DFT results

Task: estimate the DFT-HSE06 result for Er-site Hf in ErAuCu4 (No. 216) (1-in-4 replacement).
Answer: density of states within about 0.4 eV of the Fermi energy 0.345 states/eV per atom, spin polarisation near the Fermi level -1.42 %, net μ_spin per cell 9.346 μB and maximum spin magnetic moment on a single atom 3.034 μB

Q: What does DFT-HSE06 give for Fe-site Al in ScMnFe4 (No. 216) (1-in-16 replacement)?
A: The substitutional energy is -0.90 eV.

Q: What does MN12-SX give for neutral Sr on the Pb site in SrPb2O2Cl2 (No. 12) (28-atom simulation cell)?
A: The theoretical maximum bandgap in the neighbourhood of the Fermi energy is 3.506 eV and the theoretical ε(lowest unoccupied) − ε(highest occupied) is 3.506 eV.

Task: estimate the DFT-HSE06 result for the (001) surface of Cu3ZnAl2 (No. 74) (film 6.3 angstroms in thickness) (remark: doubtful).
Answer: density of states within about 0.2 eV of the Fermi energy 0.202 states/eV per atom

Task: estimate the r2SCAN+SOC result for Cu-site In in L12 AuCu3 (No. 221) (16.7% In doping).
Answer: density of states within about 0.4 eV of the Fermi energy 0.282 states/eV per atom

Q: What does DFT-r2SCAN give for a neutral P-on-Ga antisite (site 4 of 4) in InGa4P4As (R3m) (30-atom cell, from the pure elements)?
A: The ΔEf is 3.06 eV.

Task: estimate the PBEsol+D3(BJ) result for the (100) surface of Al2PAs (No. 31) (film 5.9 angstroms in thickness) (remark: doubtful: it includes the strain energy of another functional's geometry).
Answer: specific surface energy 1.15 J/m²

Task: estimate the DFT-HSE06 result for Pb substituting for Mo in Mo3Ni (Pm-3n) (1 in 24) (remark: doubtful: it includes the strain energy of another functional's geometry).
Answer: substitutional energy 1.70 eV